Simulation summary

Within PET-OMat-S (machine-learned potential), Sc6BiSb3Te2 (#5) is found to have a polycrystalline shear modulus in the Voigt-Reuss-Hill approximation of 31.61 GPa, a Hill-averaged Young's modulus of 80.80 GPa, a highest Gamma-point phonon wavenumber of the calculated cell of 208.3 cm-1, a ΔE_mix vs. Immm Sc3Sb2Te and Immm Sc3Bi2Te of 0.025 meV/atom, a ν_VRH of 0.278 and a vL (polycrystal) of 4.184 km s⁻¹.

Within GGA-PBEsol, AgCdAsS4 (#82) is found to have a polycrystalline shear modulus in the Voigt-Reuss-Hill approximation of 18.23 GPa, a Hill-averaged Young's modulus of 46.58 GPa, a stiffness matrix element C11 of 57.99 GPa, a stiffness matrix element C12 of 35.14 GPa and a stiffness matrix element C13 of 24.74 GPa.

Within revPBE0, ordered Mg0.5Zn0.5Se (#33) is found to have a polycrystalline shear modulus in the Voigt-Reuss-Hill approximation of 21.39 GPa, a Hill-averaged Young's modulus of 56.53 GPa, a highest Gamma-point phonon wavenumber of the calculated cell of 291.5 cm-1, a ν_VRH of 0.321, a vL (polycrystal) of 4.462 km s⁻¹ and an isotropic aggregate VS of 2.291 km s⁻¹.

Within rVV10, GeSnS2Se2 (Pm) is found to have a polycrystalline shear modulus in the Voigt-Reuss-Hill approximation of 17.31 GPa, a Hill-averaged Young's modulus of 44.95 GPa and a ν_VRH of 0.299.

Within GGA-PBEsol, Zn3CdBi2P2N8 (P1) is found to have a polycrystalline shear modulus in the Voigt-Reuss-Hill approximation of 58.09 GPa, a Hill-averaged Young's modulus of 153.2 GPa, a ν_VRH of 0.319, a vL (polycrystal) of 5.442 km s⁻¹ and an isotropic aggregate VS of 2.807 km s⁻¹.

CoNi3Ag2 (P2/m) was studied in EAM (force field), where its polycrystalline shear modulus in the Voigt-Reuss-Hill approximation equals 38.28 GPa, its Hill-averaged Young's modulus equals 104.5 GPa, its ν_VRH equals 0.365, its vL (polycrystal) equals 4.406 km s⁻¹, its isotropic aggregate VS equals 2.032 km s⁻¹ and its Debye characteristic temperature from elastic data equals 286.6 K.

Within rVV10, Bi3SbTe4S2 (#6) is found to have a polycrystalline shear modulus in the Voigt-Reuss-Hill approximation of 19.38 GPa, a Hill-averaged Young's modulus of 48.85 GPa, a highest Gamma-point phonon wavenumber of the calculated cell of 185.9 cm-1, a ΔE_mix vs. R-3m Bi2Te2S and R-3m Sb2Te2S of 1.001 meV/atom and a ν_VRH of 0.261.

Within GGA-PBEsol, RbAlBr3Cl3 (P1) is found to have a polycrystalline shear modulus in the Voigt-Reuss-Hill approximation of 2.44 GPa, a Hill-averaged Young's modulus of 6.33 GPa, a highest Gamma-point phonon wavenumber of the calculated cell of 484.3 cm-1, a ΔE_mix vs. P1 RbAlBr6 and P1 RbAlCl6 of 6.700 meV/atom, a ν_VRH of 0.297 and a vL (polycrystal) of 1.774 km s⁻¹.

CsInTe2 (#5) was studied in PET-OMAD-S (machine-learned potential), where its polycrystalline shear modulus in the Voigt-Reuss-Hill approximation equals 3.35 GPa, its Hill-averaged Young's modulus equals 8.94 GPa, its ν_VRH equals 0.334, its vL (polycrystal) equals 1.777 km s⁻¹, its isotropic aggregate VS equals 0.887 km s⁻¹ and its Debye characteristic temperature from elastic data equals 80.98 K.

Ta3W2V (#123) was studied in PET-OMat-S (machine-learned potential), where its polycrystalline shear modulus in the Voigt-Reuss-Hill approximation equals 49.73 GPa, its Hill-averaged Young's modulus equals 138.4 GPa, its stiffness matrix element C11 equals 298.0 GPa, its stiffness matrix element C12 equals 167.4 GPa, its stiffness matrix element C13 equals 170.8 GPa and its stiffness matrix element C33 equals 298.7 GPa.

Rb5LiO6 (#44) was studied in GGA-PBEsol, where its polycrystalline shear modulus in the Voigt-Reuss-Hill approximation equals 8.54 GPa, its Hill-averaged Young's modulus equals 22.95 GPa, its highest Gamma-point phonon wavenumber of the calculated cell equals 870.8 cm-1, its ν_VRH equals 0.344, its vL (polycrystal) equals 3.176 km s⁻¹ and its isotropic aggregate VS equals 1.547 km s⁻¹.

Within MACE-MPA-0 (machine-learned potential), Hg4BeS4Se (#160) is found to have a polycrystalline shear modulus in the Voigt-Reuss-Hill approximation of 17.05 GPa, a Hill-averaged Young's modulus of 46.30 GPa, a stiffness matrix element C11 of 76.09 GPa, a stiffness matrix element C12 of 39.09 GPa, a stiffness matrix element C13 of 39.51 GPa and a stiffness matrix element C33 of 104.9 GPa.

Within GGA-PBEsol, KRb3Sr4Bi4 (#107) is found to have a polycrystalline shear modulus in the Voigt-Reuss-Hill approximation of 6.15 GPa, a Hill-averaged Young's modulus of 16.23 GPa, a highest Gamma-point phonon wavenumber of the calculated cell of 143.2 cm-1, a ΔE_mix vs. P4/nmm RbSrBi and P4/nmm KSrBi of 0.605 meV/atom, a ν_VRH of 0.318 and a vL (polycrystal) of 2.273 km s⁻¹.

CuAlO2 (#33) was studied in GGA-PBEsol, where its polycrystalline shear modulus in the Voigt-Reuss-Hill approximation equals 43.52 GPa, its Hill-averaged Young's modulus equals 115.6 GPa, its ν_VRH equals 0.328, its vL (polycrystal) equals 6.038 km s⁻¹ and its isotropic aggregate VS equals 3.054 km s⁻¹.

MnMo4 (R-3m) was studied in PET-OMat-S (machine-learned potential) (remark: not the ground state), where its polycrystalline shear modulus in the Voigt-Reuss-Hill approximation equals 96.94 GPa, its Hill-averaged Young's modulus equals 253.6 GPa, its stiffness matrix element C11 equals 345.8 GPa, its stiffness matrix element C12 equals 155.4 GPa, its stiffness matrix element C13 equals 157.8 GPa and its stiffness matrix element C33 equals 343.9 GPa.

Sc3In2AlN6 (#10) was studied in PET-OMAD-S (machine-learned potential), where its polycrystalline shear modulus in the Voigt-Reuss-Hill approximation equals 129.2 GPa, its Hill-averaged Young's modulus equals 317.9 GPa, its ν_VRH equals 0.230, its vL (polycrystal) equals 7.911 km s⁻¹, its isotropic aggregate VS equals 4.684 km s⁻¹ and its Debye characteristic temperature from elastic data equals 691.0 K.

BaSr2Mg6N6 (#162) was studied in PET-OMat-S+D3(BJ) (machine-learned potential), where its polycrystalline shear modulus in the Voigt-Reuss-Hill approximation equals 72.41 GPa, its Hill-averaged Young's modulus equals 172.9 GPa, its highest Gamma-point phonon wavenumber of the calculated cell equals 512.1 cm-1, its ΔE_mix vs. P-3m1 SrMg2N2 and P-3m1 BaMg2N2 equals 12.91 meV/atom, its ν_VRH equals 0.194 and its vL (polycrystal) equals 6.847 km s⁻¹.

CsRbGaInO4 (P2/m) was studied in SevenNet-0 (machine-learned potential), where its polycrystalline shear modulus in the Voigt-Reuss-Hill approximation equals 31.11 GPa, its Hill-averaged Young's modulus equals 83.59 GPa, its ν_VRH equals 0.344, its vL (polycrystal) equals 4.631 km s⁻¹, its isotropic aggregate VS equals 2.260 km s⁻¹ and its Debye characteristic temperature from elastic data equals 300.5 K.

Within vdW-DF3-opt2, Si3Ge2Sn (I-4m2) is found to have a polycrystalline shear modulus in the Voigt-Reuss-Hill approximation of 46.43 GPa, a Hill-averaged Young's modulus of 114.1 GPa, a stiffness matrix element C11 of 140.7 GPa, a stiffness matrix element C12 of 23.01 GPa and a stiffness matrix element C13 of 46.52 GPa.

Within GGA-PBEsol, KLiCdO2 (#12) is found to have a polycrystalline shear modulus in the Voigt-Reuss-Hill approximation of 19.98 GPa, a Hill-averaged Young's modulus of 53.30 GPa, a ν_VRH of 0.334, a vL (polycrystal) of 4.375 km s⁻¹ and an isotropic aggregate VS of 2.185 km s⁻¹.

LuScSi2O7 (#5) was studied in PET-OMAD-S (machine-learned potential), where its polycrystalline shear modulus in the Voigt-Reuss-Hill approximation equals 62.44 GPa, its Hill-averaged Young's modulus equals 163.1 GPa, its highest Gamma-point phonon wavenumber of the calculated cell equals 1078 cm-1, its ΔE_mix vs. C2/m Sc2Si2O7 and C2/m Lu2Si2O7 equals 2.988 meV/atom, its ν_VRH equals 0.306 and its vL (polycrystal) equals 6.774 km s⁻¹.

Within MACE-MPA-0 (machine-learned potential), WTiRh6 (#187) is found to have a polycrystalline shear modulus in the Voigt-Reuss-Hill approximation of 120.9 GPa, a Hill-averaged Young's modulus of 318.1 GPa, a stiffness matrix element C11 of 501.1 GPa, a stiffness matrix element C12 of 192.2 GPa, a stiffness matrix element C13 of 185.0 GPa and a stiffness matrix element C33 of 458.4 GPa.

CsYIn2I2Br4 (#1) was studied in r²SCAN, where its polycrystalline shear modulus in the Voigt-Reuss-Hill approximation equals 3.63 GPa, its Hill-averaged Young's modulus equals 9.40 GPa, its highest Gamma-point phonon wavenumber of the calculated cell equals 194.2 cm-1, its ν_VRH equals 0.295, its vL (polycrystal) equals 1.734 km s⁻¹ and its isotropic aggregate VS equals 0.936 km s⁻¹.

Within PET-OMAD-S+D3(BJ) (machine-learned potential), InGaAlP3 (#44) is found to have a polycrystalline shear modulus in the Voigt-Reuss-Hill approximation of 36.39 GPa, a Hill-averaged Young's modulus of 94.84 GPa, a ν_VRH of 0.303, a hardness (Vickers, empirical estimate) of 5.495 GPa, a vL (polycrystal) of 5.706 km s⁻¹ and an isotropic aggregate VS of 3.033 km s⁻¹.